Calculated properties

We ran r2SCAN+SOC on the (100) face of intermetallic ZrAuCu (I4mm) (3.4 Å film) and found that its calculated bandgap is 0.00 eV.
We ran HSE on the (001) face of MnRhP (manganese rhodium phosphide) (Pnma) (7.0 Å film) and found that its calculated bandgap is 0.00 eV.